Computed values

We ran PET-OMAD-S (machine-learned potential) on the (010) facet of La3NTeSe (P2_1/m) (8.4 Å thick film) and found that its surface energy is 0.7 J/m².